Simulation summary

NbSCl (P63mc, #186) | r²SCAN+rVV10 | net magnetization 0.00 Bohr magnetons per atom
CaMgCd (P4/nmm, #129) | PBEsol | calculated density 3.67 g/cm^3 | electronic DOS g(EF) 0.59 per eV per atom
LiIO3 (P63, #173), window: 120 400 | r²SCAN | wavenumber of the most intense Raman band in the 120–400 cm⁻¹ region 326 cm-1 | Raman scattering efficiency of the strongest peak in the 120–400 cm⁻¹ range 240.0 10⁻⁹ per cm and steradian | differential Raman cross-section per unit volume summed over all non-LO lines between 120 and 400 cm⁻¹ 846.0 10⁻⁹ per cm and steradian | area of the most intense Raman band in the 120–400 cm⁻¹ range as a percentage of the full-spectrum area 13 % | highest zone-centre vibrational wavenumber excluding the longitudinal-optical (LO) shift 816 cm-1; vs lab value: highest zone-centre phonon 848 cm⁻¹ (single crystal, E1 polar mode, Raman)
Tl3PO4 (P63) | r²SCAN+rVV10 | dn_avg/dP 81.64 10⁻³ per GPa | maximum stress-optic constant C 32.76 per TPa | highest AO figure of merit for longitudinal acoustic waves 255.3 10⁻¹⁵ s³/kg | maximum Brillouin figure of merit n⁷p²/(ρv) 2100.3 10⁻⁹ m² s/kg